crystal & symmetry & system & theory & result \\
\hline
CaCu$_{2}$O$_{3}$ & Pmmn & H$_{\mathrm{O}}$ center (4-fold site), H doping level: 4.17% & rMS-RPBEl & DOS near E$_{F}$ (about ±0.4 eV) 0.271 states/eV per atom \\
ordered CuSn$_{0.5}$Ge$_{0.5}$O$_{3}$ & Pmm2 & - & PBEsol+SOC & DOS near E$_{F}$ (about ±0.4 eV) 0.399 states/eV per atom \\
Fe5AgGe2 & Pn-3m & far pair & PBEsol & DOS near E$_{F}$ (about ±0.4 eV) 0.755 states/eV per atom; spin polarisation in the vicinity of the Fermi level -30.36 %; M$_{tot}$ per cell 21.07 μB; maximum local spin moment 2.585 μB \\
CoCuAl$_{4}$ & P3m1 & V$_{\mathrm{Al}}$ (q = 0) center (next to 12 Al), calculated in a cell of 24 atoms & HSE06 & DOS near E$_{F}$ (about ±0.4 eV) 0.309 states/eV per atom; spin polarisation in the vicinity of the Fermi level -12.67 %; maximum local spin moment 1.726 μB \\